Simulation summary

eighth transition state in the aqueous cleavage of the Si-N bond of Si(NH2)2(OH)-N(SiH3)2 (a cluster model of silicon nitride) by water (helped by H3PO4), 3 further explicit waters, etchant at 1 mol/L, associative path; at this point: H transfer by ωB97M-V/SMD//B3LYP-D4 -> Wiberg bond order (WBO) of the silicon–nitrogen bond to the leaving group 0.58, net atomic charge of the silicon centre from intrinsic atomic orbitals 1.74 e, leaving-nitrogen IAO charge -1.32 e
aqueous Si(NHSiH3)(OSiH3)(OH)-NHSiH3, before any attack on the bond shown by the dash by ωB97M-V/SMD//B3LYP-D4 -> Wiberg bond order (WBO) of the silicon–nitrogen bond to the leaving group 0.77, net atomic charge of the silicon centre from intrinsic atomic orbitals 1.85 e, leaving-nitrogen IAO charge -1.20 e, HOMO level -9.837 eV, LUMO energy (may be a diffuse state) 0.784 eV
second intermediate in the aqueous cleavage of the Si-N bond of Si(NH2)2(OH)-NHSiH3 (a cluster model of silicon nitride) by HF with H3PO4, 3 further explicit waters, etchant at 1 mol/L, its parts already together, associative path; at this point: adduct by ωB97M-V/SMD//B3LYP-D4 -> Wiberg bond order (WBO) of the silicon–nitrogen bond to the leaving group 0.68, net atomic charge of the silicon centre from intrinsic atomic orbitals 1.81 e, leaving-nitrogen IAO charge -1.20 e, WBI of the newly formed Si–F bond 0.51
intermediate in the aqueous cleavage of the Si-N bond of Si(OH)2-NH in the ring Si(OH)2NH(SiH2NH) (a cluster model of silicon nitride) by water, 3 further explicit waters, in pure water, associative path; at this point: adduct by ωB97M-V/SMD//B3LYP-D4 -> Wiberg bond order (WBO) of the silicon–nitrogen bond to the leaving group 0.35, net atomic charge of the silicon centre from intrinsic atomic orbitals 1.78 e, leaving-nitrogen IAO charge -0.96 e
first transition state in the aqueous cleavage of the Si-N bond of Si(NHSiH3)3-NH2 (a cluster model of silicon nitride) by OH⁻ with N(CH3)4⁺, 3 further explicit waters, etchant at 1 mol/L, its parts already together, associative path; at this point: Si-O forms by ωB97M-V/SMD//B3LYP-D4 -> Wiberg bond order (WBO) of the silicon–nitrogen bond to the leaving group 0.75, net atomic charge of the silicon centre from intrinsic atomic orbitals 1.71 e, leaving-nitrogen IAO charge -1.00 e, forming-bond Si–O Wiberg index 0.15
third transition state in the aqueous cleavage of the Si-N bond of Si(OH)3-NHSiH3 (a cluster model of silicon nitride) by HO2⁻ (keeping its O-O bond), 3 further explicit waters, etchant at 1 mol/L, associative path; at this point: H transfer by ωB97M-V/SMD//B3LYP-D4 -> Wiberg bond order (WBO) of the silicon–nitrogen bond to the leaving group 0.36, net atomic charge of the silicon centre from intrinsic atomic orbitals 1.83 e, leaving-nitrogen IAO charge -0.94 e
transition state of the second step of aqueous silicon–nitrogen bond cleavage by H₃PO₄ in the silicon nitride model compound Si(NH₂)(OH)₂–N(SiH₃)₂, 3 further explicit waters, etchant at 1 mol/L, associative path; at this point: H transfer by ωB97M-V/SMD//B3LYP-D4 -> Wiberg bond order (WBO) of the silicon–nitrogen bond to the leaving group 0.53, net atomic charge of the silicon centre from intrinsic atomic orbitals 1.82 e, leaving-nitrogen IAO charge -1.24 e
second transition state of the Si-N bond-breaking wet-etch reaction of Si(NH₂)(OH)₂-NH₂ (SiN_x cluster model) with aqueous HF₂⁻, 3 further explicit waters, etchant at 1 mol/L, associative path; at this point: Si-N breaks by ωB97M-V/SMD//B3LYP-D4 -> Wiberg bond order (WBO) of the silicon–nitrogen bond to the leaving group 0.12, net atomic charge of the silicon centre from intrinsic atomic orbitals 1.92 e, leaving-nitrogen IAO charge -0.85 e
the second transition state in the aqueous cleavage of the Si-N bond of Si(NH2)3-N(SiH3)2 (a cluster model of silicon nitride) by H2F3⁻, 3 further explicit waters, etchant at 1 mol/L, associative path; at this point: H transfer by ωB97M-V/SMD//B3LYP-D4 -> Wiberg bond order (WBO) of the silicon–nitrogen bond to the leaving group 0.58, net atomic charge of the silicon centre from intrinsic atomic orbitals 1.74 e, leaving-nitrogen IAO charge -1.22 e
the first intermediate in the aqueous cleavage of the Si-N bond of Si(NH2)2F-NHSiH3 (a cluster model of silicon nitride) by acid hydrolysis with H3O⁺, 4 further explicit waters, etchant at 1 mol/L, associative path; at this point: adduct by ωB97M-V/SMD//B3LYP-D4 -> Wiberg bond order (WBO) of the silicon–nitrogen bond to the leaving group 0.80, net atomic charge of the silicon centre from intrinsic atomic orbitals 1.82 e, leaving-nitrogen IAO charge -1.18 e, WBI of the newly formed Si–O bond 0.54
first intermediate in the aqueous cleavage of the Si-N bond of Si(NH2)2-NH in the ring Si(NH2)2NH(SiH2NH) (a cluster model of silicon nitride) by H3PO4, 3 further explicit waters, etchant at 1 mol/L, associative path; at this point: adduct by ωB97M-V/SMD//B3LYP-D4 -> Wiberg bond order (WBO) of the silicon–nitrogen bond to the leaving group 0.59, net atomic charge of the silicon centre from intrinsic atomic orbitals 1.72 e, leaving-nitrogen IAO charge -1.16 e, WBI of the newly formed Si–O bond 0.58
the second transition state in the aqueous cleavage of the Si-N bond of Si(NH2)2-NH in the ring Si(NH2)2NH(SiH2NH)2 (a cluster model of silicon nitride) by HF, 3 further explicit waters, etchant at 1 mol/L, associative path; at this point: H transfer by ωB97M-V/SMD//B3LYP-D4 -> Wiberg bond order (WBO) of the silicon–nitrogen bond to the leaving group 0.74, net atomic charge of the silicon centre from intrinsic atomic orbitals 1.76 e, leaving-nitrogen IAO charge -1.19 e
second transition state in the aqueous cleavage of the Si-N bond of SiF3-NHSiH3 (a cluster model of silicon nitride) by H3PO4 with H3O⁺, 3 further explicit waters, etchant at 1 mol/L, its parts already together, associative path; at this point: H transfer by ωB97M-V/SMD//B3LYP-D4 -> Wiberg bond order (WBO) of the silicon–nitrogen bond to the leaving group 0.65, net atomic charge of the silicon centre from intrinsic atomic orbitals 1.99 e, leaving-nitrogen IAO charge -1.10 e
Si(NHSiH₃)(NH₂)₂-NHSiH₃ in water, before any attack on the bond shown by the dash by ωB97M-V/SMD//B3LYP-D4 -> Wiberg bond order (WBO) of the silicon–nitrogen bond to the leaving group 0.76, net atomic charge of the silicon centre from intrinsic atomic orbitals 1.74 e, leaving-nitrogen IAO charge -1.20 e, HOMO level -9.360 eV, LUMO energy (may be a diffuse state) 0.837 eV
second transition state of the Si-N bond-breaking wet-etch reaction of Si(NH₂)₂F-NHSiH₃ (SiN_x cluster model) with aqueous H₂F₃⁻, 3 further explicit waters, etchant at 1 mol/L, associative path; at this point: H transfer by ωB97M-V/SMD//B3LYP-D4 -> Wiberg bond order (WBO) of the silicon–nitrogen bond to the leaving group 0.80, net atomic charge of the silicon centre from intrinsic atomic orbitals 1.88 e, leaving-nitrogen IAO charge -1.19 e
TS1 for Si–N cleavage by HF in the SiCN cluster model Si(CH₃)₂(NH₂)-NHSiH₃ in aqueous solution, 3 further explicit waters, etchant at 1 mol/L, associative path; at this point: Si-F forms by ωB97M-V/SMD//B3LYP-D4 -> Wiberg bond order (WBO) of the silicon–nitrogen bond to the leaving group 0.83, net atomic charge of the silicon centre from intrinsic atomic orbitals 1.59 e, leaving-nitrogen IAO charge -1.17 e, forming-bond Si–F Wiberg index 0.12
the third intermediate in the aqueous cleavage of the Si-N bond of Si(NH2)3-NHSi(OH)3 (a cluster model of silicon nitride) by HF, 3 further explicit waters, etchant at 1 mol/L, associative path; at this point: adduct by ωB97M-V/SMD//B3LYP-D4 -> Wiberg bond order (WBO) of the silicon–nitrogen bond to the leaving group 0.34, net atomic charge of the silicon centre from intrinsic atomic orbitals 1.78 e, leaving-nitrogen IAO charge -0.98 e, WBI of the newly formed Si–F bond 0.50
the intermediate in the aqueous cleavage of the Si-N bond of Si(OSiH3)2(OH)-NHSiH3 (a cluster model of silicon oxynitride) by HF with H3O⁺, 3 further explicit waters, etchant at 1 mol/L, its parts already together, associative path; at this point: adduct by ωB97M-V/SMD//B3LYP-D4 -> Wiberg bond order (WBO) of the silicon–nitrogen bond to the leaving group 0.43, net atomic charge of the silicon centre from intrinsic atomic orbitals 1.90 e, leaving-nitrogen IAO charge -0.93 e, WBI of the newly formed Si–F bond 0.51
second transition state in the aqueous cleavage of the Si-N bond of Si(NH2)2F-NHSiH3 (a cluster model of silicon nitride) by HO2⁻ (keeping its O-O bond), 3 further explicit waters, etchant at 1 mol/L, associative path; at this point: H transfer by ωB97M-V/SMD//B3LYP-D4 -> Wiberg bond order (WBO) of the silicon–nitrogen bond to the leaving group 0.47, net atomic charge of the silicon centre from intrinsic atomic orbitals 1.77 e, leaving-nitrogen IAO charge -1.06 e
third transition state in the aqueous cleavage of the Si-N bond of Si(CH2SiH3)(OH)2-NHSiH3 (a cluster model of SiCN) by water (helped by H3PO4), 3 further explicit waters, etchant at 1 mol/L, associative path; at this point: Si-N breaks by ωB97M-V/SMD//B3LYP-D4 -> Wiberg bond order (WBO) of the silicon–nitrogen bond to the leaving group 0.20, net atomic charge of the silicon centre from intrinsic atomic orbitals 1.77 e, leaving-nitrogen IAO charge -0.97 e
fifth intermediate in the aqueous cleavage of the Si-N bond of SiF3-NHSiH3 (a cluster model of silicon nitride) by NH2O⁻, 3 further explicit waters, etchant at 1 mol/L, associative path; at this point: adduct by ωB97M-V/SMD//B3LYP-D4 -> Wiberg bond order (WBO) of the silicon–nitrogen bond to the leaving group 0.39, net atomic charge of the silicon centre from intrinsic atomic orbitals 1.91 e, leaving-nitrogen IAO charge -0.94 e
fourth transition state in the aqueous cleavage of the Si-N bond of Si(NH2)3-NHSi(CH3)3 (a cluster model of SiCN) by water (helped by H3PO4), 3 further explicit waters, etchant at 1 mol/L, associative path; at this point: Si-O forms by ωB97M-V/SMD//B3LYP-D4 -> Wiberg bond order (WBO) of the silicon–nitrogen bond to the leaving group 0.82, net atomic charge of the silicon centre from intrinsic atomic orbitals 1.75 e, leaving-nitrogen IAO charge -1.18 e, forming-bond Si–O Wiberg index 0.09
first transition state for Si-N bond cleavage in the silicon nitride cluster model SiF₃-N(SiH₃)₂ by HCl in water, 3 further explicit waters, etchant at 1 mol/L, its parts already together, associative path; at this point: Si-O forms by ωB97M-V/SMD//B3LYP-D4 -> Wiberg bond order (WBO) of the silicon–nitrogen bond to the leaving group 0.79, net atomic charge of the silicon centre from intrinsic atomic orbitals 2.00 e, leaving-nitrogen IAO charge -1.35 e, forming-bond Si–O Wiberg index 0.24
sixth transition state in the aqueous cleavage of the Si-N bond of Si(NH2)2F-NHSiH3 (a cluster model of silicon nitride) by HF, 4 further explicit waters, etchant at 1 mol/L, associative path; at this point: Si-N breaks by ωB97M-V/SMD//B3LYP-D4 -> Wiberg bond order (WBO) of the silicon–nitrogen bond to the leaving group 0.15, net atomic charge of the silicon centre from intrinsic atomic orbitals 1.87 e, leaving-nitrogen IAO charge -0.99 e